1. half-Heusler BiNiTm(1 1 1), terminated by Bi over Ni, from the bulk band edges: r2SCAN meta-GGA (remark: 4f levels left out) VBM depth below vacuum 4.66 eV
2. C8H10BaN2O7(1 1 0) (C2/c), terminated by H over BaHO, from the bulk band edges: r2SCAN+rVV10 VBM depth below vacuum 5.64 eV
3. strontium metaphosphate (SrP2O6) (P21/c), (0 1 0) surface, terminated by O over PO, O, O and P, from the bulk band edges: HSE06 hybrid DFT VBM depth below vacuum 11.22 eV
4. HgRbSbSe3(0 1 0) (P21/c), terminated by Rb (out of RbSe) over a half layer of Hg, Se (out of RbSe) and 2 Se, from the bulk band edges: r2SCAN+rVV10 VBM depth below vacuum 3.87 eV
5. MoO7TeZn2(1 0 1) (P21), terminated by Zn over O, from the bulk band edges: r2SCAN meta-GGA VBM depth below vacuum 7.33 eV
6. GaLaOS2(1 1 1) (Pbcm), terminated by GaS2 over O, from the bulk band edges: r2SCAN meta-GGA VBM depth below vacuum 5.93 eV
7. Sr2YGaS5 (Cmc21), (100) surface, ending in Sr2YGaS5 over Sr2YGaS5, from the bulk band edges: HSE06 hybrid DFT VBM depth below vacuum 5.77 eV
8. O6RuSr4(11-20) (R-3c), terminated by 2 Sr over 2 O, from the bulk band edges: r2SCAN meta-GGA VBM depth below vacuum 2.08 eV
9. AsCs3Se4(0 1 0) (Pnma), terminated by Cs over Se, from the bulk band edges: r2SCAN+rVV10 VBM depth below vacuum 3.88 eV
10. YCuS2 (Pnma), (100) surface, ending in S over Y, from the bulk band edges: r2SCAN meta-GGA VBM depth below vacuum 5.59 eV
11. CuP15(1 -1 0) (P-1), terminated by P over P, P, 2 P, P and P, from the bulk band edges: HSE06 hybrid DFT VBM depth below vacuum 5.83 eV
12. ilmenite-type MgGeO3 (R-3), (01-12) surface, ending in O over O and Mg, from the bulk band edges: r2SCAN meta-GGA VBM depth below vacuum 7.28 eV